formula & symmetry & theory & average distance from Ga to its 2 nearest neighbors [Å] & average distance from B to its 2 nearest neighbors [Å] \\
\hline
Ga$_{2}$BAlN$_{3}$As & Pm, #6 & DFT-r2SCAN & 1.979 & 1.579 \\